r2SCAN+rVV10 gives the reaction Zn* + 2 Cl* + Htfac(g) → Zn vacancy + ZnCl(tfac)(g) + HCl(g) (tfac = trifluoroacetylacetonate) at a top Zn atom (originally bonded to 4 Cl) on δ-ZnCl2(100) (1.82 nm² cell) (remark: this method missed its lab check on which materials etch) a ΔE_rxn per atom removed (overall reaction) of 2.70 eV.
r²SCAN gives vacancy-mediated Cr diffusion in Ti2AlN (P6_3/mmc) (substituting for Al, as a complex with a vacant Al site) (remark: this method missed its lab check) an activation energy for diffusion with a frozen-in vacancy concentration of 0.86 eV.